{"compound": "amorphous In-Ga oxide (In:Ga = 3:1)", "system": "O atom (bonded to 2 In and 1 Ga; 2.90 Å from the defect) at an O vacancy (charge 0; the missing O was bonded to 2 In and 1 Ga; nearest metals Ga at 1.6 Å, In at 2.2 Å, In at 2.6 Å, Ga at 3.0 Å and In at 3.6 Å)", "method": "r²SCAN", "remark": "such values missed their lab check; a learned potential made the glass", "quadrupole coupling C_Q of ¹⁷O [MHz]": 3.60, "field-gradient asymmetry η": 0.82}
{"compound": "In-Ga-Zn oxide (amorphous, 4:2:3 metal atomic ratio)", "system": "In atom (bonded to 5 O; 2.10 Å from the defect) at an O vacancy (charge +2; the missing O was bonded to 2 In, 1 Ga and 1 Zn; nearest metals Ga at 2.0 Å, In at 2.1 Å, In at 2.5 Å, Zn at 2.6 Å and Zn at 3.2 Å)", "method": "r²SCAN", "remark": "such values missed their lab check, which had only other elements; a learned potential made the glass", "quadrupole coupling C_Q of ¹¹⁵In [MHz]": -238, "field-gradient asymmetry η": 0.42}
{"compound": "N2H4 adsorbed on bare Mo(110)", "system": "coverage 0.89 per nm², intact", "method": "vdW-DF2", "remark": "the same calculation in r2SCAN+rVV10 missed its lab check", "adsorption energy (negative if bound) [eV]": -1.26}
{"compound": "amorphous In-Ga-Zn oxide (In:Ga:Zn = 1:1:4)", "system": "O atom (bonded to 1 Ga and 3 Zn; 3.00 Å from the defect) at an O vacancy holding two H (charge 0; as two H on metals; the missing O was bonded to 1 Ga and 2 Zn; nearest metals Zn at 1.8 Å, Zn at 1.9 Å, Ga at 2.4 Å, Zn at 3.3 Å and Ga at 3.3 Å)", "method": "HSE06 on r2SCAN geometries", "remark": "such values missed their lab check; a learned potential made the glass", "quadrupole coupling C_Q of ¹⁷O [MHz]": 2.37}
{"compound": "antiparallel bilayer of WSi2N4 on MoSi2N4 in AbBcBbA AcCbCcA stacking", "system": "sites lettered from the bottom, anions in capitals, strained to a common lattice", "method": "rev-vdW-DF2", "remark": "not checked against measurements", "electrostatic potential step (vacuum above minus below) [mV]": 1.6}
{"compound": "interfacial Al in the Mo(110)/Ta-TaN(0001) coincidence interface (Ta-terminated TaN, WC structure type)", "system": "one solute atom per 1.05 nm², matched at 15:14 surface cells, rotated by 0.4°, TaN strained by 1.4% and -0.7%", "method": "r²SCAN", "remark": "not checked against measurements; an idealized interface, with no sites tried inside the TaN; the host has moments that may be an artifact", "free-surface segregation energy from a substitutional site in bulk Mo (negative if bound) (solute on the Mo fracture surface) [eV]": -0.80}
{"compound": "amorphous HfO2 with 6.7×10¹⁴ OH/cm²", "system": "reaction O-H* + Hf(NEtMe)4 → O-Hf(NEtMe)3* + HNEtMe (Hf(NEtMe)4 = tetrakis(ethylmethylamido)hafnium) at a full inhibitor layer of (dimethylamino)trimethylsilane (bound by SiMe3(NMe2) + H* → SiC3H9* + C2H7N; 2.5 per nm²), 1.19 nm² cell, gas at 10 Pa", "method": "transition-state theory on HSE06-D3(BJ)//r2SCAN+rVV10", "remark": "not checked against measurements; a surface atom is drawn up, over an unknown barrier; one patch of a glass that a learned potential made; other bonds change too; with estimated vibrations", "Arrhenius activation energy of desorption of the gaseous product (250 °C) [eV]": 0.86, "log10 of the rate constant of desorption of the gaseous product in s⁻¹ (250 °C)": 8.2}
{"compound": "initially bare TiN(100), after replacing 8.4 N per nm² by 2 O each", "system": "0.71 nm² cell", "method": "rev-vdW-DF2//r2SCAN+rVV10", "remark": "a rebuilt layer, which a real surface needn't reach", "work function [eV]": 3.90, "change in work function from the unmodified surface [eV]": 0.71}
{"compound": "dissociation of adsorbed Al(CH3CH(CH2)CH3)(acac) into adsorbed Al(CH3CH(CH2)CH3) and adsorbed acac on the Al/Co-terminated CoAl(110) surface", "system": "acac: acetylacetonate", "method": "harmonic transition-state theory on optB88-vdW//rev-vdW-DF2", "remark": "the same calculation in rev-vdW-DF2 missed its lab check on barriers; the saddle has no imaginary mode on a rigid slab; DFT didn't follow the whole path", "log10 of the backward rate constant in s⁻¹ (300 °C, per site at unit coverages)": 10.9}
{"compound": "gaseous TeH(iPr)", "system": "name: hydrido(isopropyl)tellurium", "method": "binary-encounter-Bethe (BEB) theory on Hartree-Fock orbitals with an ωB97M-V threshold", "remark": "not checked against measurements", "peak total electron-impact ionization cross section [Å²]": 13.7, "electron energy at the peak of the ionization cross section [eV]": 64}
{"compound": "perovskite (SrTiO3)_4 cell with 1 O missing and Mg occupying 1 of the Ti positions", "system": "lowest arrangement found, stress-free, space group Pm, pseudocubic axes a ≤ b ≤ c", "method": "PBEsol on r2SCAN+rVV10 geometries", "remark": "not checked against measurements", "mean Born effective charge of Mg along a [e]": 2.65, "mean Born effective charge of Mg along b [e]": 2.76, "mean Born effective charge of Mg along c [e]": 2.01, "mean Born effective charge of O along a [e]": -2.80, "mean Born effective charge of O along b [e]": -2.77, "mean Born effective charge of O along c [e]": -2.65}
{"compound": "hydroxylated (-111) surface of monoclinic ZrO2 with 4.5 bridging OH groups per nm²", "system": "band of the Si-O stretch of O bonded to Si and two Zr (mixed with the skeletal bend at Si bonded to three C and O; one mode per cell) at the reacting site after the step O-H* + SiMe3(NMe2) → O-SiMe3* + HNMe2, 1.3 nm² cell", "method": "rev-vdW-DF2", "remark": "not checked against measurements; the product may have lower forms", "infrared intensity (per cell, field normal to the surface) [km/mol]": 190}
{"compound": "bare W(110) surface", "system": "tetrakis(dimethylamido)hafnium adsorbed on a full inhibitor layer of methanethiol (bound by MeSH → CH3S* + ½ H2; 8.1 per nm²), 1.48 nm² cell", "method": "transition-state theory on rev-vdW-DF2//r2SCAN+rVV10", "remark": "not checked against measurements; with estimated vibrations", "log10 of the rate constant of molecular desorption in s⁻¹ (150 °C)": 12.8}
{"compound": "In-Ga-Zn oxide (amorphous, 1:3:6 metal atomic ratio)", "system": "O atom (bonded to 4 Zn at 1.90 to 2.03 Å), defect-free, quenched sample 4", "method": "HSE06 on r2SCAN geometries", "remark": "such values missed their lab check; a learned potential made the glass", "quadrupole coupling C_Q of ¹⁷O [MHz]": -2.52}
{"compound": "C2H4 adsorbed on Rh(111)", "method": "rev-vdW-DF2", "remark": "this method missed its lab check on binding energies", "harmonic free energy of adsorption at 10 Pa (200 °C) [eV]": -0.09, "harmonic free energy of adsorption at 10 Pa (300 °C) [eV]": 0.15, "harmonic free energy of adsorption at 10 Pa (400 °C) [eV]": 0.38}
{"compound": "beta-silicon nitride", "system": "C–Al defect pair (CN–AlSi), charge 0, on the N site with 3 Si at 1.73 Å, atom: N with 2 Si at 1.66 to 1.68 Å and 1 Al at 1.82 Å, 1.8 Å from the defect", "method": "r2SCAN ΔSCF", "remark": "such values missed their lab check", "core-level N 1s binding-energy shift (relative to the same site in the perfect crystal) [eV]": -0.99, "core-level N 1s binding-energy shift (relative to the mean over N's sites in the perfect crystal) [eV]": -0.88, "initial-state part of the N 1s shift (relative to the same site in the perfect crystal) [eV]": -1.05, "final-state (screening) part of the N 1s shift (relative to the same site in the perfect crystal) [eV]": 0.06}
{"compound": "Nb4N3", "space_group": "#139", "system": "solute Co atoms, rich limits set by the pure elements or spontaneous vacancies, ignoring other compounds", "method": "optB86b-vdW on r2SCAN geometries", "remark": "not checked against measurements", "equilibrium activation energy of diffusion as an interstitial, from its most stable site (Nb-rich) [eV]": 3.83, "equilibrium activation energy of diffusion as an interstitial, from its most stable site (N-rich) [eV]": 5.41}
{"compound": "bare Ru(0001)", "system": "RuO4 adsorbed on a full inhibitor layer of ethanol (bound by EtOH → C2H5O* + ½ H2; 5.7 per nm²), less one molecule per cell,, 1.57 nm² cell", "method": "transition-state theory on rev-vdW-DF2//r2SCAN+rVV10", "remark": "not checked against measurements; the adsorbed precursor is ionized, so this holds only at about one per cell; with estimated vibrations", "Arrhenius activation energy of molecular desorption (250 °C) [eV]": 0.83, "log10 of the rate constant of molecular desorption in s⁻¹ (150 °C)": 5.5, "log10 of the rate constant of molecular desorption in s⁻¹ (250 °C)": 7.4, "log10 of the rate constant of molecular desorption in s⁻¹ (350 °C)": 8.7}
{"compound": "an isolated pair of neutral Te and Hf atoms", "system": "lowest electronic state found, relative to the separate atoms", "method": "scalar-relativistic ωB97M-V", "remark": "not checked against measurements; lacks spin-orbit coupling, which matters here", "interaction energy (1.1 Å apart) [eV]": 190.5, "interaction energy (1.2 Å apart) [eV]": 126.3, "interaction energy (1.3 Å apart) [eV]": 83.90, "interaction energy (1.4 Å apart) [eV]": 56.23, "interaction energy (1.5 Å apart) [eV]": 38.02, "interaction energy (1.6 Å apart) [eV]": 24.92}
{"compound": "the gas-phase oxidative addition Cu(hfac) + SiH4 → CuH(SiH3)(hfac)", "system": "hfac: hexafluoroacetylacetonate", "method": "ωB97X-D3(BJ)", "remark": "a species has a lower, rearranged form; a species is a high-lying triplet, not what would really form", "reaction entropy at 298 K and 1 bar [J/(mol K)]": -105.8, "zero-point contribution to the reaction enthalpy [kJ/mol]": -2.4}
{"compound": "CH3CCC(CH3)O adsorbed on Al-terminated RuAl(100)", "method": "detailed balance with unit sticking on optB88-vdW//rev-vdW-DF2", "remark": "the same calculation in rev-vdW-DF2 missed its lab check on binding energies", "log10 of the desorption rate constant in s⁻¹ (200 °C)": -12.9, "log10 of the desorption rate constant in s⁻¹ (300 °C)": -7.3, "log10 of the desorption rate constant in s⁻¹ (400 °C)": -3.4}
{"compound": "In-Ga-Zn oxide (amorphous, 2:1:3 metal atomic ratio)", "system": "In atom (bonded to 5 O; to 4 O without the defect; 2.67 Å from the defect) at interstitial H (charge +1; as a hydroxyl; nearest metals Zn at 2.5 Å, Zn at 2.5 Å, In at 2.7 Å, Zn at 2.7 Å and In at 3.0 Å)", "method": "r²SCAN", "remark": "such values missed their lab check, which had only other elements; a learned potential made the glass", "quadrupole coupling C_Q of ¹¹⁵In [MHz]": -241, "field-gradient asymmetry η": 0.88}
{"compound": "oxidation of the SiGe model compound Ge(SiH3)F2–H at the Ge–H bond with HO2⁻ in aqueous solution", "system": "3 further explicit waters, etchant at 1 mol/L, multistep oxidation", "method": "ωB97M-V/C-PCM//B3LYP-D4", "remark": "this method missed its lab check; probably too high, as this functional overestimates saddles with a long O-O bond; ωB97M-V's barriers for Ge and SiGe are far above those from measured etch rates", "Gibbs energy barrier at 25 °C (largest rise from the reactants or any minimum reached first, even off the path) [kJ/mol]": 127.1, "log10 of the Eyring rate per bond in s⁻¹ (25 °C, 1 mol/L of etchant)": -9.5}
{"compound": "dissociation of protonated C10H16N2O8 in water (C10H17N2O8⁺ ⇌ C10H16N2O8 + H⁺)", "system": "ligand, in any protonation state: ethylenediaminetetraacetate", "method": "PBE0-D3(BJ)/SMD//B3LYP-D4 with no outer waters and a literature proton hydration energy", "remark": "the same calculation in ωB97M-V/SMD missed its lab check; the method's mean absolute error on like measurements is 3.8 log units", "pKa at 25 °C": 2.4}